DFT results

formula; symmetry; system; functional; remark; result
GeIn2NiO6; R3, no. 146; neutral antisite Ge on the Ni sublattice (Ge(Ni)), 40-atom cell, from the pure elements; r2SCAN+rVV10; -; formation energy 1.81 eV
V5RuSi2; P-4m2; neutral Ru vacancy, 32-atom cell; r2SCAN; -; density of states within about 0.4 eV of the Fermi level 0.715 states/eV per atom
ordered HfS1.5Se0.5; Pm, no. 6; ultrathin sheet, 4 layers; HISS+SOC; -; calculated band gap 1.86 eV
Ga2O7Si2; P2_1/c, no. 14; Pb substituting for Ga (Pb(Ga)), 1 in 8; SOGGA; doubtful: it includes the strain energy of another functional's geometry; substitution energy 3.38 eV
AuBaBiSe3; P2_1/m, no. 11; -; PBEsol; -; electron effective mass 0.26 electron masses
As2Si; -; neutral missing Si atom (v(Si)) (site 1 of 2) in a sheet, 48-atom cell; LDA; -; electron affinity 4.63 eV
BaCu2O2; I4_1/amd, no. 141; Hf substituting for Cu (Hf(Cu)), 1 in 12; r2SCAN; -; "lattice constant c 9.850 Å; mean distance from the doped site to its 2 nearest neighbours 2.005 Å; change in volume per atom 3.977 %"
LiZn2AlO4; I-42m; neutral Li-on-Al antisite, 40-atom cell, from the pure elements; HSE06; doubtful: it includes the strain energy of another functional's geometry; formation energy 9.06 eV